DFT results

r²SCAN+rVV10 run on Ge5TeSe4 in C2/m, (101) surface finished: surface energy γ = 0.3 J/m²
r2SCAN run on NiIrSi (nickel iridium silicide) in F-43m, (111) face, nonmagnetic calculation finished: surface energy γ = 2.1 J/m²
r2SCAN run on YPd₆Si₄ (yttrium palladium silicide) in P-6m2, (20-21) face finished: surface energy γ = 1.3 J/m²
r2SCAN run on La3O3Se in C2/m, (201) surface finished: surface energy γ = 0.7 J/m²
r2SCAN run on Ta-Nb compound TaNb in Pm-3m, (211) face finished: surface energy γ = 2.7 J/m²
r2SCAN run on Zr-Cu-In compound Zr₅CuIn₃ in P-62m, (10-10) face finished: surface energy γ = 1.5 J/m²
r²SCAN+rVV10 run on Na₂PtS₂ (sodium platinum sulfide) in Cmc2₁, (021) face finished: surface energy γ = 0.6 J/m²
r2SCAN run on wolframite NiWO₄, (110) face finished: surface energy γ = 1.0 J/m²
r²SCAN+rVV10 run on Cs₂Mg₃SnP₄ (cesium magnesium tin phosphide) in Ibam, (001) face (remark: may be polar) finished: surface energy γ = 0.9 J/m²
r2SCAN run on Mo2Be3B2 in C2/m, (11-2) surface finished: surface energy γ = 2.6 J/m²
r²SCAN+D4 run on GeSb2Te4 in R3m, (11-20) surface finished: surface energy γ = 0.5 J/m²
r2SCAN run on Cu₄ZrS₄ (copper zirconium sulfide) in I-42m, (100) face finished: surface energy γ = 0.3 J/m²